Task: estimate the r²SCAN result for TiNbWZn in P4mm.
Answer: Zn 3d PDOS per atom integrated over occupied states 9.9 and centre of gravity of the occupied Zn 3d states with respect to the Fermi energy -7.13 eV

Task: estimate the r²SCAN result for tetragonal Bi₄Pd₁₅Fe in P4/mmm.
Answer: Bi 6p PDOS per atom integrated over occupied states 3.0 and centre of gravity of the occupied Bi 6p states with respect to the Fermi energy -4.73 eV

Q: What does r2SCAN+U give for monoclinic FeCu₂Li₃O₆ in C2/m?
A: The Cu 3d PDOS per atom integrated over occupied states is 9.0, the VBM-referenced center of mass of the occupied Cu 3d partial DOS is -5.02 eV, the Fe 3d PDOS per atom integrated over occupied states is 5.7, the VBM-referenced center of mass of the occupied Fe 3d partial DOS is -5.67 eV, the O 2p PDOS per atom integrated over occupied states is 5.2 and the VBM-referenced center of mass of the occupied O 2p partial DOS is -2.91 eV.

Q: What does r²SCAN give for orthorhombic ZnSeO₄ in Cmcm?
A: The Zn 3d PDOS per atom integrated over occupied states is 9.9, the VBM-referenced center of mass of the occupied Zn 3d partial DOS is -4.06 eV, the Se 4p PDOS per atom integrated over occupied states is 1.4, the VBM-referenced center of mass of the occupied Se 4p partial DOS is -5.78 eV, the O 2p PDOS per atom integrated over occupied states is 5.0 and the VBM-referenced center of mass of the occupied O 2p partial DOS is -2.75 eV.

Task: estimate the r²SCAN result for monoclinic Zn₃Au₉Sr in C2/m.
Answer: Au 5d PDOS per atom integrated over occupied states 9.8, centre of gravity of the occupied Au 5d states with respect to the Fermi energy -4.58 eV, Zn 3d PDOS per atom integrated over occupied states 10 and centre of gravity of the occupied Zn 3d states with respect to the Fermi energy -7.79 eV

Q: What does r²SCAN give for Fe2Pt in Immm?
A: The Fe 3d PDOS per atom integrated over occupied states is 6.6, the centre of gravity of the occupied Fe 3d states with respect to the Fermi energy is -3.14 eV, the Pt 5d PDOS per atom integrated over occupied states is 9.0 and the centre of gravity of the occupied Pt 5d states with respect to the Fermi energy is -3.98 eV.

Q: What does r²SCAN give for Ba2PdGa4Ge3 in P-4m2?
A: The Ba 5p PDOS per atom integrated over occupied states is 5.9, the centre of gravity of the occupied Ba 5p states with respect to the Fermi energy is -13.87 eV, the Pd 4d PDOS per atom integrated over occupied states is 9.4, the centre of gravity of the occupied Pd 4d states with respect to the Fermi energy is -2.97 eV, the Ga 4s PDOS per atom integrated over occupied states is 1.3 and the centre of gravity of the occupied Ga 4s states with respect to the Fermi energy is -6.34 eV.

Task: estimate the r²SCAN result for monoclinic Co₄Zr₅ in C2/m.
Answer: Zr 4d PDOS per atom integrated over occupied states 3.1, centre of gravity of the occupied Zr 4d states with respect to the Fermi energy -2.08 eV, Co 3d PDOS per atom integrated over occupied states 7.9 and centre of gravity of the occupied Co 3d states with respect to the Fermi energy -1.95 eV

Q: What does r2SCAN+U give for monoclinic CrFe₄LaSr₄O₁₅ in Cm?
A: The Cr 3d PDOS per atom integrated over occupied states is 3.9, the VBM-referenced center of mass of the occupied Cr 3d partial DOS is -3.96 eV, the O 2p PDOS per atom integrated over occupied states is 5.1 and the VBM-referenced center of mass of the occupied O 2p partial DOS is -2.63 eV.

Q: What does r²SCAN give for tetragonal ZnPt₉Sb₂ in P4/mmm?
A: The Sb 5p PDOS per atom integrated over occupied states is 3.0 and the centre of gravity of the occupied Sb 5p states with respect to the Fermi energy is -6.17 eV.

Q: What does r²SCAN give for tetragonal Sn₆Cu₄Zr₃ in I4/mmm?
A: The Sn 5p PDOS per atom integrated over occupied states is 3.0 and the centre of gravity of the occupied Sn 5p states with respect to the Fermi energy is -3.45 eV.

Q: What does r²SCAN give for Y4AuGa3 in Pmm2?
A: The Ga 4p PDOS per atom integrated over occupied states is 2.5 and the centre of gravity of the occupied Ga 4p states with respect to the Fermi energy is -1.78 eV.